We ran r2SCAN on Hf3MnNi12 (#123) and found that its average net Bader charge per Hf atom is 1.59 e, its average net Bader charge per Mn atom is 0.70 e and its average net Bader charge per Ni atom is -0.46 e.
When Nb5Cu4Ge4 (#87) is calculated with r2SCAN, the unscreened Drude plasma frequency ħω_p is 2.47 eV, the smallest eigenvalue of the unscreened plasma frequency tensor is 2.18 eV, the lowest plasmon energy ħω_pl is 19.09 eV, the solar absorptance α_s (opaque) is 45 %, the visible light transmittance of a 10 nm film is 24 % and the hyperbolic spectral bandwidth Δ(ħω) is 0.00 eV.
When Sc4PdIn12 (Im-3m) is calculated with r2SCAN, the formation energy per atom is -0.4 eV per atom.
We ran r2SCAN+U on U(PO4)Cl (Cmcm) and found that its saturation magnetic polarisation J_s is 0.21 T.